Rb3HgI5 (I4/mcm) was studied in HSEsol, where its average volume per atom equals 43 A^3/atom.

CePt4B (#191) was studied in r²SCAN (remark: the magnetic order is undecided), where its maximum magnetic moment on an individual atom equals 0.91 μ_B, its volume magnetization μ_0M equals 0.11 T and its unsigned degree of spin polarisation at E_F equals 61 %.